We ran rev-vdW-DF2 on Ta(CH3)3(NH)Cl2/ε-TaN(10-11) (N-terminated surface) (remark: some starts fell apart, so it may be short-lived) and found that its shortest bond from adsorbate Ta to surface Ta is 3.23 Å, its shortest bond from adsorbate C to surface Ta is 2.28 Å, its shortest bond from adsorbate H to surface Ta is 2.25 Å, its shortest bond from adsorbate Cl to surface Ta is 2.47 Å, its shortest bond from adsorbate N to surface Ta is 2.11 Å and its longest Ta-C bond length within the adsorbate is 2.37 Å.